compound & case & functional & remark & result \\
\hline
monoclinic HfO$_2$ & Zr on the Hf site adjacent to W on the Hf site, charge +1, spin 1/2, about C1 symmetry, nucleus: Hf with 7 O at 2.03 to 2.24 Å, 3.3 Å from the atom with the most spin & DD-PBE0 on HSE06 geometries & hardly checked against measurements for such a metal; the isotropic part lacks core polarization & isotropic component of the ¹⁷⁷Hf hyperfine tensor 9.80 MHz; ¹⁷⁷Hf anisotropic hyperfine parameter b (A∥ = a + 2b) 0.48 MHz \\
baddeleyite (ZrO$_2$) & Ga on the Zr site adjacent to C on the O site, charge +2, spin 1/2, on the O site with 3 Zr at a mean 2.09 Å, about C1 symmetry, nucleus: Zr with 7 O at 2.05 to 2.28 Å, 3.11 Å from the atom with the most spin & r2SCAN on HSE06 geometries & the isotropic part is numerically unsure by about 3 MHz; the isotropic part lacks core polarization; in a test radical the isotropic part was over 25% off the all-electron value & a$_{iso}$(⁹¹Zr) -10.5 MHz \\
the reaction SiF2N(CH3)2* → N(CH3)2* + SiF2* on Si-terminated Mo5Si3(110) & - & optB88-vdW//rev-vdW-DF2 & not checked against measurements & energy of reaction with all species adsorbed separately -0.21 eV \\
single Mg adatom on uncoated GaN(10$\bar{1}$0) & not reacted with the substrate & rev-vdW-DF2 & the same calculation in r2SCAN+rVV10 missed its lab check; the intact adatom is only metastable & E$_b$ = E$_{slab}$ + E$_{atom}$ − E$_{slab}$+atom 1.62 eV \\
addition of neutral C$_4$H$_6$O$_6$ to [VO(OH)$_3$] yielding [VO(C$_4$H$_4$O$_6$)(OH)(H$_2$O)$_2$] in aqueous medium & ligand, in any protonation state: L-tartrate & PBE0-D3(BJ)/SMD//B3LYP-D4 with no outer waters & not checked against measurements, and ωB97M-V/SMD's mean absolute error on binding constants is 9.3 log units & log10 equilibrium constant (25 °C) -2.6 \\
amorphous oxide with a metal composition of In:Ga:Zn = 1:1:4 & Zn atom (bonded to 4 O; 3.68 Å from the defect) (the higher in shift of 2 such) at interstitial H (charge +1; as a hydroxyl; nearest metals Zn at 2.4 Å, Zn at 2.5 Å, Zn at 2.5 Å, Zn at 2.7 Å and In at 3.2 Å) & r2SCAN meta-GGA & not checked against measurements; a learned potential made the glass; without the cell's charged background, about 0.2 eV higher per unit of positive charge; with the core hole its sign may differ & initial-state ΔBE(Zn 1s) vs. the Zn mean in the defect-free film 0.29 eV; initial-state Zn 1s core-level binding energy shift relative to the same atom in the defect-free structure 0.03 eV \\
amorphous SiBCN with 8% H (modelled as Si28B24N54C8H10) & reaction B-C + HBr → B-Br + H-C of one molecule with one B-C bond, at one 1.65 Å bond picked as typical, with the attacked B bonded to 2 N and 1 C, and the leaving C to 3 B and 1 Si at angles of 103°, 113° and 117° to the bond, in the product & r2SCAN+rVV10 & the glass is a bond-switching model; the molecule splits at another bond first & QTAIM charge of the attacked B center 2.10 e; q$_{Bader}$(leaving C) -2.01 e; QTAIM charge of the molecule's Br atom -0.62 e; transferred-H Bader charge -0.07 e \\
wurtzite AlN & interstitial H atom adjacent to Ca on the Al site, spin-polarized, total moment 1 μB at charge state +1 and 0 μB at charge state 0 & DD-r2SCAN & such values missed their lab check & E(q = +1, R$_{eq}$ of q = 0) − E(q = +1, R$_{eq}$ of q = +1) 0.84 eV; Huang–Rhys factor for lattice relaxation after the charge-state change 0 → +1, evaluated in charge state +1 15; effective phonon energy ħΩ in charge state +1, along the +1/0 configuration coordinate 50 meV; E(q = 0, R$_{eq}$ of q = +1) − E(q = 0, R$_{eq}$ of q = 0) 0.91 eV; Huang–Rhys factor for lattice relaxation after the charge-state change +1 → 0, evaluated in charge state 0 15; effective phonon energy ħΩ in charge state 0, along the +1/0 configuration coordinate 53 meV \\
homogeneous gas-phase silylation step VCl$_4$ + Si$_2$H$_6$ → V(SiH$_3$)Cl$_3$ + SiH$_3$Cl & - & ωB97X-D3(BJ) & - & bond length r(V–Cl) (reactant 1, reacting bond) 2.12 Å; V–Cl Mayer bond order in the first reactant (reacting bond) 1.20; q$_{Hirshfeld}$(V) in the first reactant 0.34 e; Si–Si distance of the second reactant's reacting bond 2.33 Å; MBO of the reacting Si–Si bond in reactant 2 0.95; q(Si) (Hirshfeld, reacting atom of reactant 2) 0.2 e \\
bare Ir(111) & band of the scissor of SiH2 bonded to three Ir (one mode per cell) at the reacting site before the step SiH3* → SiH2* + H* (earlier: SiH4 dissociates at its bond to H), 1.0 nm² cell & r2SCAN+rVV10 & not checked against measurements; one H had left the Si atom beforehand, which the equation doesn't show & integrated IR absorption intensity per cell, polarised along the surface normal 49 km/mol \\
ZrN(100) surface carrying 2.4 adsorbed sulfur atoms per nm², with no adsorbates beforehand & reaction 1/2 S2(g) → S(surface), 0.84 nm² supercell & rev-vdW-DF2//r2SCAN+rVV10 & not checked against measurements & average reaction energy from zero to this coverage -2.18 eV; coverage-averaged reaction energy, 1.2 nm⁻² → this coverage -2.07 eV \\
ScF$_3$ (100) facet at its site of sixfold coordination & reaction Sc(NMe2)3* → Sc vacancy + Sc(NMe2)3(g) at a top Sc atom (originally bonded to 6 F), 1.62 nm² supercell & RPBE//r2SCAN+rVV10 & not checked against measurements; a state may be metastable; includes a rearrangement of the surface; the vacancy's form may be peculiar to r2SCAN+rVV10 & energy change on desorption of the etch product 1.88 eV \\
zircon (ZrSiO$_4$) & O vacancy, charge +1, spin 1/2, about Cs symmetry, nucleus: O with 1 Si at 1.66 Å and 2 Zr at 2.16 to 2.27 Å, 3.92 Å from the atom with the most spin & r2SCAN on HSE06 geometries & this charge is never the stable one & integrated spin magnetization in the atom's Voronoi volume 0.028 electrons \\
amorphous oxide with a metal composition of In:Ga:Zn = 2:3:1 & O atom (bonded to 3 Ga and 1 Zn; 3.26 Å from the defect) at an O vacancy (charge +2; the missing O was bonded to 1 In, 1 Ga and 1 Zn; nearest metals Zn at 1.7 Å, Ga at 1.9 Å, In at 2.3 Å, Ga at 3.5 Å and Ga at 3.8 Å) & LAK on r2SCAN geometries & such values missed their lab check; a learned potential made the glass; the sign means little, as η is near 1 & nuclear quadrupole coupling constant C_Q of ¹⁷O -3.17 MHz \\
a shorted capacitor of wurtzite GaN (0001) between IrO2-ended SrIrO3(001) electrodes & 8 cation planes thick, cubic perovskite SrIrO3 strained to fit the film, single domain & r2SCAN+rVV10 & not checked against measurements & lower principal misfit strain in the electrode fitted to the film (+ tensile, − compressive) -1.6 %; maximum principal strain of the electrode matched to the film (tensile positive) 2.2 % \\
Si dangling bond (backed by two O and one Si) with added CH3 near the interface of SiO2 on Si(001) (model 2) & at a depth of 0.9 Å in amorphous SiO$_2$ from interface 1 & HSE06 hybrid DFT & one site in one model; the defect moves or rebonds away from this site; the site was built around H, so may be tight; a lower structure may be missing; its depth differs with its charge; not checked against measurements & binding energy (positive if bound) relative to a free CH$_3$ radical, Fermi level at the VBM of Si 1.68 eV; energy released on binding a free CH$_3$ radical, Fermi level at the middle of the Si band gap 2.24 eV; E$_{bind}$ (gas-phase CH$_3$ radical reference, >0 = bound), E$_F$ = E$_{CBM}$ of Si 2.80 eV \\
bixbyite Y$_2$O$_3$ & interstitial Al atom, in the most stable geometry along its diffusion pathway & r2SCAN meta-GGA & a rival form or path lies close; not checked against measurements & lowest diagonal component of the elastic dipole tensor in its principal axes, for charge state +1 and a Fermi level at the valence band edge (positive if it swells the crystal) 4.3 eV; middle principal elastic dipole moment at charge +1, Fermi level at VBM (sign convention: positive expands the crystal) 4.3 eV; highest principal component of the elastic dipole tensor, P$_{max}$ (charge state +1, Fermi level at the valence band maximum, positive for expansion of the host) 17.5 eV \\
product complex of the gas-phase ligand exchange TiHCpCl2 + AlH3 → TiH2CpCl + AlH2Cl & multiplicity = 1 & r2SCAN-D4//ωB97X-D3(BJ) & not checked against measurements & ΔH_298 with respect to the isolated reactants -144.4 kJ mol⁻¹ \\
reaction Rh(C2H4)2(Cp)* → Rh(cyclo[CCHCHCHCH])(C2H4)2* + H* on Rh(211) & - & rev-vdW-DF2 & this method missed its lab check; an adsorbate's ring lies on the surface, and has nearly left its metal; the barrier may be far too high, as the path may not begin at the reactant's lowest pose; only an estimate, as no saddle converged & intrinsic activation energy of the surface step, from the adsorbed reactant 0.45 eV \\
HfS$_2$ (P-3m1) with 5.56% of the S sites occupied by Cl (1.7×10²¹ cm⁻³) & layered bulk, neutral dopants in a periodic supercell, undoped r2SCAN+rVV10 lattice parameters, without SOC & TASK on r2SCAN+rVV10 geometries & not checked against measurements & doping-induced valence band edge shift (aligned at the host cores) -0.144 eV; remaining spectral weight at the top of the valence band 90 %; percentage contribution of chlorine to the valence band maximum (VBM) 1.2 %; dopant-induced CB edge shift (host-core reference) -0.040 eV; unfolded weight at the conduction band edge E$_c$ 97 %; Cl contribution to the conduction band minimum 0.5 % \\
diamond cubic Si & interstitial Cr atom adjacent to substitutional In, ground-state structure at each charge state q & DD-r2SCAN & - & lowest diagonal component of the elastic dipole tensor in its principal axes, for charge state +1 and a Fermi level at the valence band edge (positive if it swells the crystal) 7.2 eV; middle principal elastic dipole moment at charge +1, Fermi level at VBM (sign convention: positive expands the crystal) 10.8 eV; highest principal component of the elastic dipole tensor, P$_{max}$ (charge state +1, Fermi level at the valence band maximum, positive for expansion of the host) 15.6 eV \\
near-interface Si dangling bond with two Si and one Ge back-bonds at SiO$_2$ on Si-strained Si$_{0.5}$Ge$_{0.5}$(001) & 0.8 Å into the Si0.5Ge0.5 from interface 2, total charge 0, reaction: Si-H + H′2 → Si-H′ + HH′ & RPBE + transition-state theory with a kT/h prefactor & one path at one site in one model; the same calculation in HSE06 missed its lab check & log₁₀ of the forward reaction rate (s⁻¹) including zero-point energy at 125 °C -15.2; log₁₀ of the forward reaction rate (s⁻¹) including zero-point energy at 400 °C -3.5; log10(k$_{rev}$/s⁻¹) with zero-point energy correction at 125 °C -9.9; log10(k$_{rev}$/s⁻¹) with zero-point energy correction at 400 °C -0.4 \\
gaseous CoF2(OH) & name: difluoro(hydroxo)cobalt & G0W0@ωB97X-D3(BJ)//ωB97X-D3(BJ) & not checked against measurements & binding energy of occupied level 19, counted from the highest, with levels of like energy grouped 19.3 eV; binding energy of occupied level 20, counted from the highest, with levels of like energy grouped 31.2 eV; binding energy of occupied level 21, counted from the highest, with levels of like energy grouped 32.1 eV; binding energy of occupied level 22, counted from the highest, with levels of like energy grouped 35.5 eV; binding energy of occupied level 23, counted from the highest, with levels of like energy grouped 36.3 eV \\
a-In$_2$O$_3$ & O atom (bonded to 3 In at 2.01 to 2.14 Å), defect-free, melt-quenched sample 5 & HSE06 on r2SCAN geometries & such values missed their lab check; a learned potential made the glass & nuclear quadrupole coupling constant C_Q of ¹⁷O 4.71 MHz \\
a-InGaO (In:Ga = 1:1) & O atom (neighbours Ga at 1.94 Å (which has 5 O), Ga at 2.09 Å (6 O), In at 2.22 Å (5 O), In at 2.24 Å (6 O)), defect-free, melt-quenched sample 5 & r2SCAN ΔSCF & not checked against measurements; a learned potential made the glass & O 1s core-level binding energy shift relative to the O average in the defect-free film 0.33 eV \\
an O vacancy near the interface of SiO2 on the polar faces of 4H-SiC (model 3) & 1.9 Å into the amorphous SiO2 from interface 1, the Si face, (0001), of 4H-SiC against SiO2, total charge 0, reaction: Si-Si + H2 → Si-H + H-Si & RPBE & one path at one site in one model; not checked against measurements & reverse energy barrier 2.28 eV \\
amorphous Si2N2O with 1.7 NH2, 3.4 OH and 3.4 NH per nm² & etch step (*NH)2(*O)SiF + HF(g) + HF(g) → (*NH)(*O)SiF2 + *NH2 + HF(g) (HF breaking the Si-N back bond, with a second HF as the proton's relay), at the Si that starts bonded to F at 1.59, O at 1.64, N at 1.69 and N at 1.71 Å, whose 1.71 Å bond breaks, 1.18 nm² cell & r2SCAN+rVV10 & a proton is already shared or passed in the adsorbed state; one patch of a glass that a learned potential made; one site of one small amorphous model; the surface is metastable, as it has a lower form & ZPVE correction to ΔE$_{coads}$ of the two molecules in the pre-reaction state 0.11 eV \\
clean Cu(111) & C atom (bonded to O and Ru, and to Cu of the surface; one of 2 alike) of intact adsorbed tricarbonyl(1,3-cyclohexadiene)ruthenium, coverage 1.14 × 10¹⁴ cm⁻² & r2SCAN on r2SCAN+rVV10 geometries & partly dissociated, with a bond stretched by over 18%; at best metastable, as a reacted form is lower & net Bader charge of the core-ionized carbon atom, core-hole charge included 0.16 e; adsorbate's uptake of Bader electrons in response to core ionisation (overstates the charge transfer) 0.96; range of initial-state C 1s core-level shifts among like atoms (max − min) 0.06 eV \\
In$_2$O$_3$ in the Ia-3 structure with 3.12% substitution of In by Ce (9.5×10²⁰ cm⁻³) & neutral dopant in a periodic supercell, site coordinated by 6 O, undoped r2SCAN lattice parameters, site symmetry 2, without SOC & LAK on r2SCAN geometries & not checked against measurements; another form is close in energy, and other methods may prefer it; dopant states pin the Fermi level, so the carrier count is an estimate & doping-induced valence band edge shift (aligned at the host cores) -0.039 eV; remaining spectral weight at the top of the valence band 96 %; percentage contribution of cerium to the valence band maximum (VBM) 0.4 %; valence band edge spin splitting (minority minus majority) 0.000 eV; dopant-induced CB edge shift (host-core reference) 0.104 eV; unfolded weight at the conduction band edge E$_c$ 95 % \\
slab model of the antipolar orthorhombic Pbca Hf$_{0.5}$Zr$_{0.5}$O$_2$ (001) surface (free-standing, 6 cation layers) & indexed on a 10.0 × 5.2 × 5.1 Å cell, Hf and Zr in alternate planes, bare, doped with 1 Ti for Hf per 53 Å² cell, dopants in the second cation layer & r2SCAN+rVV10 & not checked against measurements; includes a lasting rearrangement of the host & mean effective coordination number (ECoN) of Ti 5.6; average bond length d$_{avg}$ at the Ti site 1.965 Å; average q$_{Bader}$(Ti) 2.31 e; mean change of the bond vectors well away from the dopants 0.02 Å \\
vacancy-compensated Ba-doped Pca2₁ ZrO$_2$, Ba on 6.25% of cation sites and vacancies on 3.12% of O sites & (111) growth plane, -2% biaxial strain, disorder represented by a single quasi-random Zr$_{30}$Ba$_2$O$_{62}$ supercell & r2SCAN+rVV10 & - & d$_{mean}$(Ba), bond length 2.597 Å \\
(2×1) O overlayer of 0.5 ML coverage on Mo(110), O in threefold hollows & one impact of a neutral 50 eV Ar atom, 0° incidence, targeted 0.1 Å from the highest atom, which is O, passing 0.10 Å from O 1.1 Å over the top and 1.65 Å from Mo level with the top, 0 K slab, when the force on the projectile peaks & r2SCAN+rVV10 on r2SCAN geometries & not checked against measurements; one trajectory, not a mean & system potential energy measured from that of the unperturbed target and the free projectile 19.68 eV \\